Calculated properties

With DFT-r2SCAN, we obtain for FeAl3 in P42/mnm a u_rms,∥c(Fe, 298 K) of 0.061 Å, a u_rms of Fe perpendicular to c at 298 K of 0.055 Å, a u_rms,∥c(Al, 298 K) of 0.088 Å and a u_rms of Al perpendicular to c at 298 K of 0.079 Å. With DFT-r2SCAN, we obtain for HgZnS2 in Pmn21 a static dielectric constant ε0 of 13.9. Calculations on eta-carbide-type Ti4Ni2O with DFT-r2SCAN yield a Ti phonon band center of 234 cm⁻¹, a Ni phonon band center of 179 cm⁻¹ and an O phonon band center of 442 cm⁻¹. Calculations on InSnTe in R-3m with HSE06+SOC yield a relaxation-time-normalized electrical conductivity of the undoped crystal at 300 K of 0.013 ×10¹⁸ per Ω m s, a relaxation-time-normalized electrical conductivity of the undoped crystal at 600 K of 0.24 ×10¹⁸ per Ω m s and a relaxation-time-normalized electrical conductivity of the undoped crystal at 900 K of 0.79 ×10¹⁸ per Ω m s. With PBEsol+SOC, we obtain for tetragonal MgPd6Bi in P4/mmm an electron–phonon coupling constant λ of 0.31, a partial λ of the lowest three phonon branches relative to λ_tot of 36 %, a superconducting critical temperature Tc of 0.00 K, an anisotropic Tc of 0.00 K, a γ (with electron-phonon mass enhancement) of 17 mJ/(K² mol of formula units) and a Fermi-level density of states g(EF) summed over spin of 0.69 per eV per atom. Calculations on rhombohedral BiSiSe3 in R-3 with r²SCAN and r²SCAN+rVV10 yield a high-frequency dielectric constant ε∞ of 9.62, a lattice contribution to the static dielectric constant of 12.0, an index of refraction of 3.10, an optical anisotropy Δn of 0.761, a normal-incidence reflectance below the band gap of 0.263 and an optical polarizability of 24.3 Å³ per formula unit. Calculations on orthorhombic Sr2LaTaN4 in Pmn21 with DFT-r2SCAN yield a frequency of the strongest IR mode of 561 cm⁻¹, a band strength A of the most intense IR absorption of 2286 km/mol, a sum of infrared (IR) band intensities of 8917 km/mol and an ωLO,max of 797 cm⁻¹. With DFT-r2SCAN, we obtain for rhombohedral Ca3Pd2 in R-3 a resistivity temperature coefficient α at 300 K of 0.35 % per K, an electrical resistivity at 77 K of 3.9 micro-ohm cm, a 8 nm wire resistivity at 300 K along the best of three axes of 46 micro-ohm cm, a current-weighted electron mean free path at 300 K of 17 nm, a τ_Drude (300 K) of 33 fs and an electronic contribution to the thermal conductivity at 300 K (Wiedemann–Franz law) of 36 W m⁻¹ K⁻¹. With DFT-r2SCAN, we obtain for tetragonal Nb4Co4Si7 in I4/mmm an unscreened plasma frequency of 2.4 eV, an rms Fermi velocity √⟨v_F²⟩ of 0.24 ×10⁶ m/s, a Fermi-level density of states g(EF) summed over spin of 0.50 per eV per atom, an electron–phonon coupling constant λ of 0.35, a transport electron-phonon coupling constant of 0.36 and an energy below which phonons contribute 50% of the transport coupling constant λtr of 23 meV. Calculations on HgGeS in Pmmn with r²SCAN+rVV10 yield a density of states at the Fermi level with spin-orbit coupling of 0.06 per eV per atom. With r²SCAN+SOC, we obtain for electrons in Ba2SiP2 in P21/c (remark: The undoped crystal's own electrons and holes change the coefficient by 10 μV/K or more up to 10¹⁸ per cm³ at 600 K and up to 10¹⁹ at 900 K, and the second set's often at heavier doping and lower temperature too. Those values hang on the gap, and on giving electrons and holes the same relaxation time. r2SCAN usually makes a gap too narrow. HSE06 gives these bands a gap of 0.80 eV) a thermopower at 300 K for a doping level of 1e+18 cm⁻³ of -462 uV/K, a thermopower at 300 K for a doping level of 1e+19 cm⁻³ of -268 uV/K, a thermopower at 300 K for a doping level of 1e+20 cm⁻³ of -107 uV/K and a thermopower at 300 K for a doping level of 1e+21 cm⁻³ of -32 uV/K. Measurements on MnSiO3 (rhodonite, P-1) find a refractive index of 1.73 (at 589 nm, anisotropic crystal) and a size of the birefringence of 0.013 (single crystal, at 589 nm). With r²SCAN+U and HSE06, we obtain for monoclinic MnSiO3 in C2/c a high-frequency dielectric constant ε∞ of 3.00, a lattice contribution to the static dielectric constant of 5.42, an index of refraction of 1.73, an optical anisotropy Δn of 0.032, a normal-incidence reflectance below the band gap of 0.072 and an optical polarizability of 5.55 Å³ per formula unit.